Calculated properties

| formula | symmetry | functional | result |
|---|---|---|---|
| InScAl2N4 | P3m1 | r²SCAN | εs 10 |
| Mo2HfCN2 | P3m1 | PET-OMAD-S (machine-learned potential) | ΔHf -0.6 eV/atom |